Crystal	Method	Remark	Adatom adsorption energy, E_ads = E(slab+atom) − E(slab) − E(atom) [eV]
Pt/Cu(100) (single adatom, 3% biaxial compression)	r2SCAN+rVV10	this method missed its lab check on metal adatoms	-5.348
a single S adatom on Rh(110)	RPBE	not checked against measurements	-4.992
a single Al adatom on Au(111) under 1.5% of biaxial compression	GGA-PBEsol	the same calculation in r2SCAN+rVV10 missed its lab check on metal adatoms	-3.641
a single Mg adatom on Al(110)	r2SCAN+rVV10	this method missed its lab check on metal adatoms	-1.810
a single Ru adatom on Pt(111) with a quarter monolayer of C	r2SCAN+rVV10	this method missed its lab check on metal adatoms; the program warned about an electronic state; the added element's arrangement is assumed	-5.385